First-principles data

PBE0-D3(BJ)/SMD//B3LYP-D4 gives the aqueous cleavage of the Ge-O bond of Ge(OH)2F-OGe(OH)3 (a cluster model of GeO2) by HF (3 further explicit waters, etchant at 1 mol/L, associative path) (remark: this method missed its lab check; in ωB97M-V/SMD it lies below a neighboring minimum, so is no barrier from that side) a relative Gibbs energy of TS2 (hydrogen transfer, 25 °C, separated reactants as zero) of 0.7 kJ mol⁻¹, a ΔG‡ of TS4 (H transfer) measured from the separated reactants at 25 °C of 13.1 kJ mol⁻¹ and a Gibbs free energy of TS5 (H transfer) relative to the separated reactants at 25 °C of 22.0 kJ mol⁻¹.

r2SCAN with HSE06 band edges gives the point defect Zn_{Al} in alpha-Al₂O₃ (remark: a further charge may be stable; this method missed its lab check) a max. stable charge state q of 0.00 e and a lowest stable net charge of -1 e.

RPBE on rescaled r2SCAN geometries gives H diffusing interstitially in AlNTi₂ in P6₃/mmc (remark: not checked against measurements) a migration energy for three-dimensional diffusion excluding zero-point energy of 2.78 eV and a migration energy Em for three-dimensional diffusion including r2SCAN ZPE of 2.86 eV.

r2SCAN-D4/SMD//B3LYP-D4 with no outer waters predicts that the aqueous conversion of [Pb(HO2)(H2O)4]⁺ (roughly square pyramidal, singlet, ligand bound by 1 O, protonated at O) to [Pb(HO2)(H2O)3]⁺ (seesaw, singlet, ligand bound by 1 O, protonated at O) (balanced by liquid water; ligand, in any protonation state: peroxide) (remark: not checked against measurements) has a standard Gibbs energy difference (products − reactants) at 25 °C of -6.6 kJ mol⁻¹.